Calculated properties

PBEsol run on KMoPO5Cl (space group P4/nmm) finished: V/N = 16.9 Å^3/atom
PET-OMAD-S (machine-learned potential) run on V2AuS4 (1 0 0) (space group Imm2, no. 44), slab thickness = 7.8 Å finished: surface formation energy = 1.15 J m⁻²
PET-OMat-S (machine-learned potential) run on VTaNbC3 (space group P3m1, no. 156) finished: E_form = -0.51 eV/atom
r2SCAN run on CdSnAsSb (space group Cc, no. 9), Zn replacing Cd, 1 of 8 replaced finished: ΔE_sub = -0.05 eV